Calculated properties

compound  case  theory  remark  result
vacuum-separated HfO₂ (001) slab containing 6 cation planes and constructed from the non-centrosymmetric orthorhombic structure (space group Pca2_1)  polar axis c, 1×2 cell, with 2 × (OH⁻ added on the positive face and H⁺ added on the negative face), doped with 1 Y for Hf and 1 interstitial H per 52 Å² cell, dopants in the middle layers  LDA on r2SCAN+rVV10 geometries  not checked against measurements; includes a rearrangement of a face  energy of solution with bixbyite Y₂O₃ and H₂O as reactants and monoclinic HfO₂ as product -0.614 eV per Y
vacuum-separated Hf₀.₅Zr₀.₅O₂ (010) slab containing 6 cation planes and constructed from the non-centrosymmetric orthorhombic structure (space group Pca2_1)  polar axis c, Hf and Zr in alternate planes, 2×1 cell, bare, doped with 2 Y for Hf and 1 O vacancy per 53 Å² cell, dopants in the outermost cation layer  r2SCAN+rVV10  not checked against measurements  solution energy relative to bixbyite Y₂O₃ and monoclinic HfO₂ -0.157 eV per Y; Δ(E_vac,near − E_vac,far) on doping (faces near to and far from the dopants) -1.66 eV
a free-standing (110) film of 6 cation layers cut from rutile (P42/mnm) GeO2  2×1 cell, bare, doped with 2 Y for Ge and 1 O vacancy per 36 Å² cell, dopants in the middle layers  r2SCAN+rVV10  not checked against measurements  solution energy (taking up bixbyite Y2O3 and giving off rutile GeO2) 1.415 eV per Y; magnitude of the change in the vacuum-level step ΔE_vac due to doping 0.45 eV
a free-standing (0001) film of 6 cation layers cut from hexagonal (P-3m1) La2O3  indexed on a 3.9 × 3.9 × 6.1 Å cell, 2×2 cell, bare, doped with 1 Y for La per 53 Å² cell, dopants in the second cation layer  LDA on r2SCAN+rVV10 geometries  not checked against measurements  solution energy (taking up bixbyite Y2O3 and giving off hexagonal La2O3) 0.148 eV per Y; Δ(E_vac,near − E_vac,far) on doping (faces near to and far from the dopants) 0.02 eV
a free-standing (-111) film of 6 cation layers cut from monoclinic (P21/c) ZrO2  with 2 H2O taken up on each face, doped with 2 Y for Zr and 1 O vacancy per 44 Å² cell, dopants in the middle layers  LDA on r2SCAN+rVV10 geometries  not checked against measurements  solution energy relative to bixbyite Y₂O₃ and monoclinic ZrO₂ 0.601 eV per Y
free-standing wurtzite (P6_3mc) GaN(0001) slab with 7 cation layers  2×2 cell, with 3 × (OH⁻ added on the positive face and H⁺ added on the negative face), doped with 1 Y for Ga per 35 Å² cell, dopants in the outermost cation layer at the polarization's negative face  LDA on r2SCAN+rVV10 geometries  not checked against measurements  solution energy (taking up rock-salt YN and giving off wurtzite GaN) 1.817 eV per Y